Computed values

DFT (PBEsol) gives cubic tantalum cobalt silicide TaCoSi (No. 216) (remark: without LO-TO splitting) a highest optical phonon frequency at Γ of 342 cm^-1.
SG4 gives tetragonal Zn4CdS4Te (No. 87) a density of electronic states g(E) within roughly 0.2 eV on either side of the Fermi level of 0.186 states/eV per atom.
DFT (PBEsol) predicts that dhcp Co (no spin) has a unit-cell parameter a of 2.408 Å, a lattice parameter c of 7.843 Å, a crystal density of 9.937 g/cc and a mean nearest-neighbour (NN) spacing of 2.404 Å. Experiment gives Co (hexagonal, P63/mmc) a density of 8.8 g/cm³ (293 K).
HSE12s gives rhombohedral yttrium tungsten oxide Y6WO12 (No. 148) (+2% uniaxial strain along [0001], other dimensions held) a computed energy gap of 4.85 eV.
v2-sregTM predicts that tetragonal chromium platinum phosphide CrPt5P (No. 123) (spins up-up-down) has a computed energy gap of 0.00 eV.
MACE-MPA-0 (machine-learned potential) predicts that Sr2BaBN3 (P4/mmm) has an elastic constant C11 of 103.5 GPa, an elastic constant C12 of 28.89 GPa, an elastic constant C13 of 29.14 GPa, an elastic constant C33 of 141.0 GPa and an elastic constant C44 of -10.24 GPa.
DFT (PBEsol) gives orthorhombic FeCo4Pt6Rh intermetallic (No. 25) an E_f of -0.08 eV atom⁻¹.
DFT (PBEsol) gives Ni3Ga2Se2 (R-3m) an E_f of -0.33 eV atom⁻¹.
DFT-LDA predicts that rhombohedral scandium titanium bismuth oxide Sc2TiBiO6 (No. 146) has a magnetic moment per atom of 0.08 μB per atom.
optB88-vdW predicts that rhombohedral SrNiCuZn intermetallic (No. 160) (remark: doubtful: it includes the strain energy of another functional's geometry) has an E_f of -0.23 eV atom⁻¹.
PET-OMat-S (machine-learned potential) gives tetragonal TaNbCo2Ag4 intermetallic (No. 115) an E_f of 0.35 eV atom⁻¹.
DFT (r2SCAN) predicts that orthorhombic Sc2AuAg intermetallic (No. 51) has a density of electronic states g(E) within roughly 0.2 eV on either side of the Fermi level of 1.261 states/eV per atom.